Within r²SCAN, RaCaSn [Pnma] is found to have a formation energy from the elements of -0.74 eV/atom.

monoclinic HfO2 was studied in r²SCAN, where its Hf-site V_zz equals 12.5 ×10²¹ V/m², its Hf-site field-gradient asymmetry parameter equals 0.12, its magnitude of the Hf quadrupole coupling constant equals 1015 MHz and its highest Hf NQR frequency equals 217 MHz.

Ti3TaFe2 [P4/mmm] was studied in r²SCAN, where its cell volume per atom equals 14.5 Å³ per atom.

ordered NbTe0.5Se1.5 [P3m1] was studied in r2SCAN+rVV10, where its Fermi-level DOS projected onto Nb 4d orbitals (per eV per Nb atom) equals 0.82, its Fermi-level DOS projected onto Te 5s orbitals (per eV per Te atom) equals 0.007, its Fermi-level DOS projected onto Te 5p orbitals (per eV per Te atom) equals 0.061 and its Fermi-level DOS projected onto Se 4p orbitals (per eV per Se atom) equals 0.13.

Within r²SCAN, HfNb11 [Cmmm] is found to have a closest Nb–Nb contact distance of 2.81 angstrom and a NN Hf–Nb separation of 2.93 angstrom.

NbS2Br2 [P-1] was studied in r2SCAN+rVV10, where its E_above_hull equals 0.0 meV per atom, its cohesive energy of the solid equals 4.19 eV/atom and its mass per unit volume equals 4.30 g/cm³.

MgAg2Al [Fm-3m] was studied in r²SCAN, where its Im ε_inter at ħω = 3 eV equals 13 and its Im ε_inter at ħω = 5 eV equals 2.3.

Tl5LaSe4 [C2/m] was studied in r2SCAN+rVV10, where its computed direct band gap with SOC equals 1.22 eV.

Within r²SCAN, AgGa2Al5 [I4/mmm] is found to have an Im ε_inter at ħω = 3 eV of 9.0 and an Im ε_inter at ħω = 5 eV of 1.8.

Sr2Ir2O7 [Imma] was studied in r²SCAN, where its cell volume per atom equals 13.0 Å³ per atom.

RhPt3Zn4 [P4/mmm] was studied in r²SCAN, where its NN Pt–Zn separation equals 2.61 angstrom and its NN Rh–Zn separation equals 2.61 angstrom.

Within r²SCAN, La5Pt2In [I4/mcm] is found to have a net spin moment of 0.05 μ_B/atom.